Calculated properties

When gaseous NbF4(NHtBu) (name: (tert-butylamido)tetrafluoroniobium) is calculated with ωB97X-D3(BJ), the Hirshfeld charge of the niobium atom is 1.05 e, the minimum Hirshfeld charge on a single F atom is -0.27 e, the Hirshfeld charge of the most positive fluorine atom is -0.25 e and the Hirshfeld charge of the NHtBu ligand is -0.02 e.